Within r²SCAN, V6IrAl [Pm-3] is found to have a density of 8.080 g/cm³, a mean NN distance of 2.432 angstrom, a unit-cell edge length a of 4.760 angstrom and a V-site bond length averaged over the 14 nearest neighbours of 2.766 angstrom.

Within r2SCAN+rVV10, Sr2CdI6 [No. 12] is found to have a density of 4.568 g/cm³, a mean NN distance of 3.129 angstrom, a lattice parameter b of 4.546 angstrom, a cell parameter along the c axis of 10.63 angstrom, an angle between the a and c axes of the conventional cell of 102.2 degrees and a Cd-site bond length averaged over the 6 nearest neighbours of 3.049 angstrom.

HfPt5 [No. 65] was studied in r²SCAN, where its density equals 20.12 g/cm³, its mean NN distance equals 2.782 angstrom, its unit-cell edge length a equals 3.951 angstrom, its lattice parameter b equals 12.03 angstrom, its cell parameter along the c axis equals 4.007 angstrom and its Pt-site bond length averaged over the 12 nearest neighbours equals 2.824 angstrom.

Within r²SCAN, Y2GaAlN4 [No. 156] is found to have a density of 4.750 g/cm³, a mean NN distance of 2.025 angstrom, a unit-cell edge length a of 3.472 angstrom, a cell parameter along the c axis of 11.07 angstrom and an Y-site bond length averaged over the 4 nearest neighbours of 2.208 angstrom.